{"formula": "Si(100)-(2×1), with one H on each dimer atom", "case": "band of the bend of SiH bonded to three Si (2 modes per cell) at the reacting site after the step Si-H* + HfBr4 → Si-HfBr3* + HBr, 1.2 nm² cell", "xc": "rev-vdW-DF2", "remark": "the product may have lower forms", "harmonic band position averaged over modes with intensities as weights [cm⁻¹]": 589}
{"formula": "Ir(111) with 1.0 F/nm² on the terrace", "case": "etch step *IrF + *F → IrF2(g) (the Ir is an adatom, and takes F from the terrace), 1.02 nm² cell", "xc": "transition-state theory on RPBE//r²SCAN+rVV10", "remark": "not checked against measurements; a structure isn't fully relaxed; the products lie above the transition state", "log10(k [s⁻¹]) of the activated step at 25 °C": 5.1, "log10(k [s⁻¹]) of the activated step at 250 °C": 8.3, "log10(k [s⁻¹]) of the activated step at 600 °C": 10.0}